bare tungsten(110), reaction SiMe3(NEt2) → SiMe3* + NEt2* (SiMe3(NEt2) = (diethylamino)trimethylsilane), 1.13 nm² cell by r²SCAN+rVV10 → Si-N distance at the transition state (a bond that the reaction breaks) 2.03 Å, lower bound on the transition state's imaginary frequency 83 cm-1
Si(100)-(2×1):H with one H on each dimer atom, etch step (*Si)2(*SiH)SiH + NH3(g) → (*Si)(*SiH)SiH(NH2) + *SiH (NH3 breaking the Si-Si back bond), 1.18 nm² cell by r²SCAN+rVV10 → Si-N distance at the transition state (a bond that the reaction forms) 1.82 Å, Si-H distance at the transition state (a bond that the reaction forms) 1.83 Å, N-H distance at the transition state (a bond that the reaction breaks) 1.26 Å, Si-Si distance at the transition state (a bond that the reaction breaks) 3.46 Å, lower bound on the transition state's imaginary frequency 958 cm-1
α-cristobalite SiO₂(101) with a surface Si-H density of 4.9 nm⁻², reaction Si-H* + SiMe3(NMe2) → Si-NMe2* + SiHMe3 (SiMe3(NMe2) = (dimethylamino)trimethylsilane), 1.63 nm² cell by r²SCAN+rVV10 → Si-N distance at the transition state (a bond that the reaction forms) 1.82 Å, Si-H distance at the transition state (a bond that the reaction forms) 1.63 Å, Si-H distance at the transition state (a bond that the reaction breaks) 1.79 Å, Si-N distance at the transition state (a bond that the reaction breaks) 2.15 Å, lower bound on the transition state's imaginary frequency 124 cm-1, zero-point correction to the transition-state energy (relative to the separated reactants) 0.08 eV